DFT results

1. tetragonal InCa2S3 [I4/mmm], compare: mixture: BEEF-vdW against the same mixture energy in BEEF-vdW above the mixture of its competing phases 52 meV per atom